Computed values

- Li$_2$SrSiO$_4$ (space group P3$_1$21, #152): HSE06 hybrid DFT electronic permittivity 2.76, refractive index 1.66, birefringence 0.005, reflectance below the gap 0.062, electronic polarisability 7.96 Å³ per formula unit
- BiAlS$_3$ (space group P2$_1$/c, #14), at 300 kelvin: r2SCAN+rVV10 cubic forces at classical thermal displacements percent of harmonic 17, four phonon percent of heat carrying phonons scattering 7, tunnelling percent of conductivity 11
- Al$_2$CrO$_5$ (space group C2/c, #15): r2SCAN+U mean on site force constant (Al) 313 N/m, mean on site force constant (Cr) 448 N/m, mean on site force constant (O) 280 N/m
- BeO (space group P42/mnm), electrons: PBEsol on HSE06 bands conductivity mass at 300 K (a) 0.61 m_e, conductivity mass at 300 K (c) 0.54 m_e
- Ta5As4 (space group I4/m): r2SCAN meta-GGA plasma energy (a) 2.2 eV, plasma energy (c) 3.3 eV
- LaF3 (space group P63/mmc), holes: r2SCAN + SOC Seebeck coefficient at 900 K (doping 1e+18 per cm³) 773 μV/K, Seebeck coefficient at 900 K (doping 1e+19 per cm³) 574 μV/K, Seebeck coefficient at 900 K (doping 1e+20 per cm³) 377 μV/K, Seebeck coefficient at 900 K (doping 1e+21 per cm³) 191 μV/K
- La5InS8 (space group I-4): r2SCAN meta-GGA mean phonon frequency (La) 105 cm-1, mean phonon frequency (In) 67 cm-1, mean phonon frequency (S) 201 cm-1
- Ba$_6$Te$_2$Se$_3$S (space group C2/m, #12): r2SCAN+rVV10 rms displacement at 298 K (Se, a) 0.110 Å, rms displacement at 298 K (Se, b) 0.109 Å, rms displacement at 298 K (Se, c) 0.110 Å, rms displacement at 298 K (S, a) 0.116 Å, rms displacement at 298 K (S, b) 0.116 Å, rms displacement at 298 K (S, c) 0.118 Å
- Zn2Sn2As3P (space group C2): r2SCAN + SOC (remark: The undoped crystal's own electrons and holes change the coefficient by 10 μV/K or more up to 10¹⁸ per cm³ at 600 K and up to 10¹⁹ at 900 K, and the second set's often at heavier doping and lower temperature too. Those values hang on the gap, and on giving electrons and holes the same relaxation time. r2SCAN usually makes a gap too narrow. HSE06 gives these bands a gap of 0.95 eV) undoped Seebeck coefficient with scattering by density of states (300 K) -872 μV/K, undoped Seebeck coefficient with scattering by density of states (600 K) -422 μV/K, undoped Seebeck coefficient with scattering by density of states (900 K) -273 μV/K
- KLi$_2$(OH)$_3$ (space group P2$_1$/m, #11): r2SCAN+rVV10 vibrational free energy (50 K) 147 meV/atom, vibrational free energy (100 K) 146 meV/atom, vibrational free energy (200 K) 139 meV/atom, vibrational free energy (298 K) 126 meV/atom, vibrational free energy (600 K) 56 meV/atom, vibrational free energy (1000 K) -82 meV/atom
- FeB-type HfSi (space group Pnma), electrons: HSE06 + SOC Seebeck coefficient at 300 K (doping 1e+18 per cm³) -21 μV/K, Seebeck coefficient at 300 K (doping 1e+19 per cm³) -21 μV/K, Seebeck coefficient at 300 K (doping 1e+20 per cm³) -22 μV/K, Seebeck coefficient at 300 K (doping 1e+21 per cm³) -23 μV/K
- CaLa$_2$Cu$_2$O$_6$ (space group I4/mmm, #139): r2SCAN meta-GGA highest mode slope 7.7 cm-1/GPa, highest mode Gruneisen parameter 1.72, least Gruneisen parameter of modes from 50 cm-1 0.86, bulk modulus 146 GPa
- Pb7SnTe8 (space group Fm-3m): HSE06 + SOC undoped carriers of each sign (300 K) 7.7e+17 per cm³, undoped carriers of each sign (600 K) 3.1e+18 per cm³, undoped carriers of each sign (900 K) 1e+19 per cm³
- V(PO$_4$)F (space group C2/c, #15), at 300 kelvin: r2SCAN+U median speed (heat carriers along the worst direction) 2.1 km/s, median lifetime (heat carriers along the worst direction) 6.9 ps
- BaTaVO$_6$ (space group P3, #143), holes: r2SCAN + SOC Seebeck coefficient at 300 K (doping 1e+18 per cm³) 615 μV/K, Seebeck coefficient at 300 K (doping 1e+19 per cm³) 418 μV/K, Seebeck coefficient at 300 K (doping 1e+20 per cm³) 236 μV/K, Seebeck coefficient at 300 K (doping 1e+21 per cm³) 133 μV/K
- Tm$_2$O$_2$S (space group P$\bar{3}$m1, #164), holes: r2SCAN + SOC highest power factor over relaxation time (300 K) 11 ×10¹⁰ W/(m K² s), highest power factor over relaxation time (600 K) 29 ×10¹⁰ W/(m K² s), highest power factor over relaxation time (900 K) 44 ×10¹⁰ W/(m K² s)